monoclinic Ca4O9Ta2 [P2_1/c] by HSE06 => calculated E_g^dir 5.62 eV
orthorhombic InSe6Tb3 [Pnnm] by the study of doping limits (r2SCAN, against HSE06's band edges) => n-type Fermi-level limit below E_C 0.06 eV
monoclinic Ra3SeSi3Sn [Cc] by r2SCAN+rVV10 => calculated band gap 1.0 eV
triclinic GeS3Si [P1] by r2SCAN => D_calc 2.51 g/cm^3, E_compound − E_competing phases 39 meV/atom, atomization energy per atom 4.00 eV per atom
orthorhombic tetraindium triselenide [Pnnm], neutral In vacancy defect (Vac_{In}) by r2SCAN+rVV10 => vacancy-induced Δμ_tot 0.00 μ_B
ZrTiGeSi3 [C2], (100) surface by r2SCAN => r2SCAN E_ads(N2, molecular) -0.69 eV
rhombohedral La2SeSn [R-3m] by r2SCAN => D_calc 6.07 g/cm^3, E_compound − E_competing phases 33 meV/atom, atomization energy per atom 4.98 eV per atom, DOS at E_F 0.27 per eV per atom
orthorhombic CLaRu2Si [Cmcm] by r2SCAN => γ (most stable face and termination) 1.35 J m-2, WF of the most easily formed facet in its most stable termination 2.31 eV
tetragonal LiMg9N20Zr10 [I-4] by r2SCAN => ΔH_f -1.6 eV per atom
monoclinic AlCsLiNaO3 [C2/m] by PBE0 => ΔH_f -2.1 eV per atom
rhombohedral ordered GaTe0.75S0.25 [R3m] by optB86b-vdW => ΔH_f -0.4 eV per atom
K3CuS2 [I4132] by r2SCAN => calculated band gap 2.1 eV
triclinic Al5GaS12Zn4(01-1) slab [P1] by r2SCAN => surface energy γ 0.5 J m-2
hexagonal BLiSi [P6_3mc] by r2SCAN => mean atomic volume 10 Å3/atom
trigonal As14Be13MgSr7 [P3] by r2SCAN => ΔH_f -0.7 eV per atom
orthorhombic FNOW [Pnma] by r2SCAN+rVV10 => G 46 GPa, Young's modulus 110 GPa